triclinic C₆H₂B₂Br₂Se₄ [P1̄, No. 2], on the lattice of C6H2B2Cl2Se4 | rVV10 | conduction-band effective mass 1.33 m0
tetragonal AgFe₃Ti₈ [P4/mmm, No. 123] | PBEsol | calculated band-gap energy 0.00 eV